When La2ZrSe5 [Pnma] is calculated with r2SCAN+rVV10, the B0 is 71 GPa. We ran r²SCAN on La6CO3N2 [C2/m] and found that its B0 is 125 GPa. When Ag2SiTe2Se [Cmc2_1] is calculated with r2SCAN+rVV10, the B0 is 49 GPa. We ran r²SCAN on Rh3CuAl4 [Pmmm] and found that its B0 is 192 GPa.